Computed values

CsTl2OsCl8 (P2/m) / r²SCAN+rVV10 / ΔE to next VB (same spin): 0.07 eV
RbNa2NpCl6 (R3) / r²SCAN+rVV10 / ΔE to next VB (same spin): 0.11 eV / energy offset to the valence-band maximum of the other spin channel: 2.70 eV
monoclinic Na₃Cr(PO₄)₂ (C2/m) / r²SCAN+U / ΔE to next VB (same spin): 0.17 eV
Ca5FeO6 (C2/m) / r²SCAN+U / ΔE to next VB (same spin): 0.74 eV
monoclinic Pu(HF₂)F₃ (C2/c) / r²SCAN+rVV10 / ΔE to next VB (same spin): 0.20 eV
monoclinic K₂RuF₅ (C2/m) / r²SCAN / ΔE to next VB (same spin): 0.00 eV
monoclinic Cu₃Al₂(SeO₃)₆ (P2₁/c) / r²SCAN / ΔE to next VB (same spin): 0.18 eV
tetragonal Cs₄Mn₃Cl₁₀ (I4/mmm) / r²SCAN+U+rVV10 / ΔE to next VB (same spin): 0.00 eV
monoclinic KFeAlF₆ (C2/c) / r²SCAN+U / ΔE to next VB (same spin): 0.00 eV / energy offset to the valence-band maximum of the other spin channel: 1.90 eV
PdTaF6 (C2/m) / r²SCAN+rVV10 / ΔE to next VB (same spin): 0.42 eV
HfTiI6 (C2/m) / r²SCAN+U+rVV10 / ΔE to next VB (same spin): 0.07 eV
KCaUCl6 (P-31c) / r²SCAN+U / ΔE to next VB (same spin): 0.00 eV
trigonal Cs₂CaMnI₆ (P3̄m1) / r²SCAN+U+rVV10 / ΔE to next VB (same spin): 0.10 eV
Ra2MnNbO6 (I4/mmm) / r²SCAN+U / ΔE to next VB (same spin): 0.48 eV
monoclinic NaFeN (P2₁/c) / r²SCAN / ΔE to next VB (same spin): 0.15 eV
trigonal PbPaUS₆ (P3̄1c) / r²SCAN+rVV10 / ΔE to next VB (same spin): 0.38 eV
Tl2PuO2F4 (C2/m) / r²SCAN / ΔE to next VB (same spin): 0.21 eV / energy offset to the valence-band maximum of the other spin channel: 0.25 eV
MnHf(AsO4)2 (I-4m2) / r²SCAN+U / ΔE to next VB (same spin): 0.58 eV
monoclinic CsNaMnCl₄ (P2₁/m) / r²SCAN+U+rVV10 / ΔE to next VB (same spin): 0.23 eV
orthorhombic SrMn₃(AsO₄)₃ (Imma) / r²SCAN+U / ΔE to next VB (same spin): 0.00 eV
monoclinic PuTaO₆ (C2/m) / r²SCAN / ΔE to next VB (same spin): 0.03 eV
triclinic CuZn₁₁Mo₁₂O₄₈ (P1) / r²SCAN / ΔE to next VB (same spin): 0.35 eV / energy offset to the valence-band maximum of the other spin channel: 0.17 eV
K2UI4Br2 (C2/m) / r²SCAN+U / ΔE to next VB (same spin): 0.04 eV
monoclinic Tl₂MnZr₂Te₆ (C2/m) / r²SCAN+rVV10 / ΔE to next VB (same spin): 0.08 eV
InGeWO6 (P42nm) / r²SCAN+U / ΔE to next VB (same spin): 0.95 eV
Fr2MoOCl5 (I4mm) / r²SCAN+U+rVV10 / ΔE to next VB (same spin): 0.24 eV
Lu5Ru2O12 (C2/m) / r²SCAN / ΔE to next VB (same spin): 0.30 eV
triclinic ordered VBr₁.₅Cl₁.₅ (P1) / r²SCAN+U+rVV10 / ΔE to next VB (same spin): 0.01 eV
monoclinic MgFeF₅ (P2₁/c) / r²SCAN+U / ΔE to next VB (same spin): 0.00 eV
Tl2AgBr3Cl (Amm2) / r²SCAN+rVV10 / ΔE to next VB (same spin): 0.25 eV
monoclinic NaIn₂WF₈ (C2/m) / r²SCAN+U / ΔE to next VB (same spin): 1.52 eV
monoclinic Fe₂TcCl₈ (C2/m) / r²SCAN+U+rVV10 / ΔE to next VB (same spin): 0.20 eV